Calculated properties

Compound; Symmetry; System; Functional; Remark; Result
bare amorphous Al2O3; -; etch step CH3Cl(g) → CH3 (on 1 O) + Cl (on 1 Al), with the surface's O-Al and O-Al formed, and O-Al parted (CH3Cl breaking its C-Cl bond), 1.11 nm² cell; r2SCAN+rVV10; one patch of a glass that a learned potential made; "zero-point energy term ΔZPE in the reaction barrier from the adsorbed state -0.06 eV; ZPE correction to ETS (referenced to the separated reactants) -0.01 eV; ZPE correction to E_ads (before reaction) 0.04 eV; vibrational zero-point correction to the product energy with respect to the infinitely separated reactants 0.05 eV"
the reaction Si3H8* → SiH3SiH2* + SiH3* on Ni/Si-terminated NiSi(010) (axes b < a < c); -; -; harmonic transition-state theory on RPBE//rev-vdW-DF2; a pose with a barely broken bond is lower; log10(k_rev/s⁻¹) at 300 °C, per site at unit coverages -1.2
3C-SiC; -; substitutional tungsten impurity at the silicon site, 3C polytype, charge +1, spin 1/2, about D2d symmetry, nucleus: C with 4 Si at 1.87 to 1.89 Å, 4.77 Å from the atom with the most spin, mean of 8 alike; DD-PBE0 on HSE06 geometries; -; "isotropic HFCC for ¹³C 3.87 MHz; ¹³C anisotropic hyperfine parameter b (A∥ = a + 2b) 0.42 MHz; atomic spin population (Voronoi partitioning) 0.004 electrons"
HfSiO4; I41/amd; F on O's site next to Ti on Hf's site, in its lowest form at each charge; HSE; "the supercell may bias an open shell's anisotropy; not checked against measurements"; "rate of change of the formation energy with equibiaxial tensile strain in (001), charge -1, Fermi level at the top of the valence band -126 meV/%; strain derivative of the defect formation energy for uniaxial stress along [100] (tensile strain positive), charge state -1, EF at the VBM, minimum over defect orientations -94 meV/%; formation energy change per unit tensile strain under [100] uniaxial stress, highest value over orientations, q = -1, EF at the valence band maximum -25 meV/%"
bare, unpassivated (10-10) AlN; -; "surface N atom (bonded to 3 Al, and to B of the adsorbate; 0.1 Å above the adsorbate-free surface's top heavy atom) beside reacted BF3 (split into BF2 (on Al and N) and F (on Al)), adsorbate coverage of 1.08 per nm²"; r2SCAN+rVV10; other products may be lower; "distance from N to its nearest bonded Al neighbour 1.96 Å; longest N–Al bond length 1.97 Å; d(N–B_ads) 1.40 Å"
amorphous In-Ga oxide (In:Ga = 1:1); -; "Ga atom (bonded to 4 O; 3.44 Å from the defect) at an O vacancy holding one H (charge +1; as H on metal; the missing O was bonded to 1 In and 2 Ga; nearest metals Ga at 1.9 Å, Ga at 1.9 Å, In at 2.4 Å, In at 3.4 Å and Ga at 3.5 Å)"; HSE06 on r2SCAN geometries; "such values missed their lab check; a learned potential made the glass"; ⁷¹Ga quadrupolar coupling constant C_Q 17.6 MHz
α-cristobalite SiO2(101) with 4.9 single silanols per nm²; -; reaction O-H* + Sn(OMe)4 → O-Sn(OMe)3* + MeOH (first ligand exchange), 1.63 nm² cell; r2SCAN+rVV10; charges from the smooth valence density; "effective Bader charge at the TS geometry of the H atom taking part in the reaction 0.65 e; effective Bader charge at the TS geometry of the Sn atom taking part in the reaction 2.50 e"
GaP(110) surface without adsorbates; -; neutral Zn atom on Ga's site, periodic surface cell, 1.25 nm²; RPBE//r2SCAN+rVV10; r2SCAN+rVV10 missed its lab check; "total-energy difference E_surface layer − E_6th layer -0.12 eV; segregation energy from the sixth atomic layer to the second atomic layer, negative if favourable 0.01 eV; ΔE_seg from layer 6 to layer 3, negative when the atom prefers layer 3 0.00 eV; E_seg, 6th → 4th layer (negative if favorable) 0.00 eV"
the reaction CH3CH(CH3)OH* → CH3C(CH3)OH* + H* on Mo(110) precovered with 4.5 N(CH3)2 per nm²; -; 1.12 nm² cell; rev-vdW-DF2; the layer rearranges into a higher form than its reference, and a lower one may exist; "r(C···H) of the scissile bond in the transition structure 1.65 Å; magnitude of the imaginary vibrational wavenumber at the saddle point, slab kept rigid 983 1/cm; net Bader charge of the adsorbate at the transition state -0.42 e; E_ZPE(TS) − E_ZPE(IS) -0.19 eV"
wurtzite GaN; -; complex formed by a substitutional arsenic impurity at the nitrogen site and a substitutional manganese impurity at the gallium site, charge 0, spin 2, about C3v symmetry, nucleus: Mn with 3 N at 1.99 to 2.00 Å and 1 As at 2.31 Å, part of the defect and with the most spin; HSE; "transition-metal guests' couplings missed their lab check; the orbital term is left out, and may be large"; "A_iso(⁵⁵Mn) -86.8 MHz; axial hyperfine constant b(⁵⁵Mn) (A∥ = A_iso + 2b) -25.2 MHz"
clean iridium (111) surface; -; ordered monolayer of the phosphonic acid C11H25O3P (R-PO(OH)2 → RPO3H* + ½ H2, R = undecyl), molecules packed at 3.93 per nm², 1 to a cell; optB88-vdW on rev-vdW-DF2 geometries; "not checked against measurements; noisy by about 0.05 eV"; φ (uncoated substrate) 5.77 eV
1.3×10²¹ cm⁻³ Tl-doped SiC (polytype 4H, P63mc, C-site dopant fraction 2.78%); -; dopants: neutral and periodic, site: hexagonal, neighbors: 4 Si, lattice: undoped r2SCAN, site symmetry: 3m, SOC: off; LAK on r2SCAN geometries; "not checked against measurements; another form is close in energy, and other methods may prefer it; one dopant per cell can't show mixed charge states"; number of free charge carriers in the host bands per impurity atom 0.00
amorphous gallium-zinc oxide (2:1 Ga:Zn); -; "Ga atom (neighbours O at 1.88, 1.93, 1.96 and 2.00 Å; H at 1.72 and 1.91 Å; nearest metal Zn at 2.97 Å; 1.7 Å from the defect) at an O vacancy holding two H (charge 0; as two H on metals; the missing O was bonded to 2 Ga and 1 Zn; nearest metals Ga at 1.7 Å, Zn at 1.8 Å, Ga at 2.1 Å, Ga at 3.0 Å and Ga at 3.3 Å)"; LAK on r2SCAN geometries; "such values missed their lab check; a learned potential made the glass"; "⁷¹Ga quadrupolar coupling constant C_Q -7.2 MHz; asymmetry ηQ of the quadrupole coupling tensor 0.45"
gaseous Co(PF3)3; -; name: tris(trifluorophosphine)cobalt; G0W0@ωB97X-D3(BJ)//ωB97X-D3(BJ); not checked against measurements; "BE of occupied level 7 (levels counted from the highest, degeneracies grouped) 10.2 eV; BE of occupied level 8 (levels counted from the highest, degeneracies grouped) 12.8 eV; BE of occupied level 9 (levels counted from the highest, degeneracies grouped) 12.8 eV; BE of occupied level 10 (levels counted from the highest, degeneracies grouped) 12.9 eV; BE of occupied level 11 (levels counted from the highest, degeneracies grouped) 14.4 eV; BE of occupied level 12 (levels counted from the highest, degeneracies grouped) 14.4 eV"
SiH3 adsorbed on the (211) surface of rhodium precovered with 1.7 hfac per nm²; -; 1.78 nm² cell, hfac: hexafluoroacetylacetonate; RPBE//rev-vdW-DF2; "the same calculation in rev-vdW-DF2 missed its lab check on clean surfaces; an adsorbed state may be short-lived; a bond is so stretched that an adsorbate may be little more than its pieces; the layer has a lower arrangement that the search missed; the search may have missed a lower arrangement of the layer; the clean surface's cell may differ in width"; change in E_ads with respect to the pristine surface (positive = less strongly bound) 0.15 eV
O vacancy near the a-SiO2/monolayer-MoS2 interface; -; 5.1 Å from interface 1 in a-SiO2, coordinated by 2 Si; TASK; "one site in one model; shallow levels aren't counted"; energetically favored charge state across the whole bandgap of monolayer (ML) MoS2 0.00 e
isolated Zn adatom on Cl-terminated Si(100)-(2×1) (one Cl per dimer atom); -; -; transition-state theory on PBEsol with r2SCAN+rVV10's prefactor; "the same calculation in r2SCAN+rVV10 missed its lab check on barriers; it may desorb before it hops"; "adatom hop rate per path along the easy diffusion direction at 25 °C 41 s⁻¹; adatom hop rate per path along the easy diffusion direction at 100 °C 6300 s⁻¹; adatom hop rate per path along the easy diffusion direction at 250 °C 2e+06 s⁻¹; adatom hop rate per path along the easy diffusion direction at 400 °C 4.7e+07 s⁻¹"
Ru(0001) with a (2×2) O adlayer at quarter-monolayer coverage in hcp hollows; -; "band of the C-C stretch of CH bonded to two C and Ru (mixed with the bend of CH bonded to two C and Ru; skeletal bend at Ru bonded to two C and 9 Ru; the 4th highest in wavenumber of 4 such; one mode per cell) at the reacting site after the step RuCp2 → Ru(C5H5)* + C5H5*, supercell cross-section 1.0 nm²"; r2SCAN+rVV10; "not checked against measurements; the product may have lower forms"; infrared intensity per cell for polarization perpendicular to the surface 0.1 km/mol
AlSb; F-43m; Ge on Al's site at the Sb core of the 30° Shockley partial, Burgers vector 1/6⟨112⟩, line along ⟨110⟩, glide plane (111), core structure: glide set, with its core atoms paired along the line, one defect per 17.5 Å of line; r²SCAN; -; "nearest-neighbour distance of Ge in the bulk, charge state +1 2.68 Å; net charge on the germanium atom from Löwdin population analysis, for the bulk defect with total charge +1 -0.04 e"
OH-terminated amorphous HfO2 (6.7 OH nm⁻²); -; "surface Hf atom (bonded to 6 O, and to N of the adsorbate; 3.2 Å below the adsorbate-free surface's top heavy atom) beside intact adsorbed MeNH2, adsorbate coverage of 0.84 per nm²"; PBEsol ΔSCF on r2SCAN+rVV10 geometries; "its lab check passed, but had no case like this; one small patch, and a learned potential made the glass; less sure for a transition metal in a compound"; ΔEB(Hf 4f7/2) relative to the substrate line 0.19 eV
wurtzite ZnO; P63mc; Ag on Zn's site next to a vacancy of Zn, charge -1; r²SCAN; such values missed their lab check; "initial-state O 1s BE shift vs. pristine bulk (one atom, 1.8 Å from defect center) -0.28 eV; initial-state chemical shift of the O 1s binding energy with respect to the defect-free host, averaged over 2 atoms located 2.3 Å from the center of the defect -1.05 eV; initial-state O 1s BE shift vs. pristine bulk (one atom, 2.5 Å from defect center) 0.15 eV; O 1s binding energy shift from the defect-free crystal in the initial-state approximation, for one atom 3.3 Å from the defect centre (lower value of 2 site types at this distance) -1.51 eV; initial-state O 1s core-level binding energy shift relative to the pristine crystal, averaged over 2 atoms at 3.3 Å from the defect center (higher value of 2 inequivalent site types at that distance) -0.21 eV; initial-state O 1s BE shift vs. pristine bulk (one atom, 5.8 Å from defect center) -0.49 eV"
regular Hf atom (as a self-trapping site) near the interface of La-doped HfO2/SiO2 on Si(001); -; 3.9 Å deep in amorphous HfO2 from its first interface with SiO2, interface 2, site bonded to 5 O; HSE; one site in one model; total spin magnetic moment (q = 0) 0.00 μ_B
Ge(111) with a monolayer of H (one on each outermost Ge atom); -; etch step (*Ge)3GeCl + Cl2(g) → (*Ge)2GeCl2 + *GeCl (Cl2 breaking the Ge-Ge back bond), supercell cross-section 1.25 nm²; HSE06-D3(BJ)//r2SCAN+rVV10; "r2SCAN+rVV10 missed its lab check on barriers; a ligand bridges two atoms, which the equation doesn't show; a lower path may exist; other bonds change too"; ΔE‡_rev 1.09 eV
SiH3SiHSiH3 on Si-terminated IrSi(011) (cell axes b < a < c) pre-covered with 7.6 Si/nm²; -; cell cross-section 1.57 nm^2; r2SCAN+rVV10//rev-vdW-DF2; the same calculation in rev-vdW-DF2 missed its lab check on clean surfaces; formation energy relative to SiH4(g) and H2(g) -1.16 eV